compound, space group, functional, remark, density of states within about 0.4 eV of the Fermi energy [states/eV per atom]
monoclinic Al6CoRh2Ru3, "C2/m, No. 12", SOGGA, "doubtful: the average over energy may be far from the value at the Fermi level itself, and can even change the other way", 0.505